Formula, Case, Method, Remark, Result
"thermal ALD of Mo on Mo(111) from MoCl5, then SiH4", "doses: 10 Pa for 2 s then 100 Pa for 10 s, with 5 s purges", a mean-field microkinetic model on r2SCAN+rVV10//rev-vdW-DF2 (worse than guessing on published processes), "this model missed its lab check; some by-products' volatility is assumed; no growth of Mo, with solid Mo3Si favoured; that may be false, as this functional puts deposition too far uphill", net Mo growth per cycle at 100 °C -0.055 atoms/nm²
"thermal ALD of MoSi2 on Si-terminated hexagonal MoSi2(10-11) from MoO2Br2, then Si2H6", "doses: 10 Pa for 2 s then 100 Pa for 10 s, with 5 s purges", a mean-field microkinetic model on rev-vdW-DF2 (worse than guessing on published processes), "this model missed its lab check; some by-products' volatility is assumed; saturation is unsure, as dense layers rebuild the surface; no growth of MoSi2, with solid SiO2 favoured; that may be false, as this functional puts deposition too far uphill", net Mo growth per cycle at 100 °C 0.00 atoms/nm²; net Si growth per cycle at 100 °C 0.00 atoms/nm²; net Mo growth per cycle at 200 °C 0.00 atoms/nm²; net Si growth per cycle at 200 °C 0.0075 atoms/nm²; net Mo growth per cycle at 300 °C 0.00 atoms/nm²; net Si growth per cycle at 300 °C 0.00 atoms/nm²
Cp2MoH2/SiH3Cl thermal ALD of Mo5Si3 on Si-terminated Mo5Si3(110), "doses: 10 Pa for 2 s then 100 Pa for 10 s, with 5 s purges", a mean-field microkinetic model on r2SCAN+rVV10//rev-vdW-DF2 (worse than guessing on published processes), "this model missed its lab check; the model has no sink for the precursor's carbon, so any that stays limits growth; no growth of Mo5Si3, with solid SiC favoured; that may be false, as this functional puts deposition too far uphill", net Mo growth per cycle at 400 °C 0.00 atoms/nm²; net Si growth per cycle at 400 °C 0.00 atoms/nm²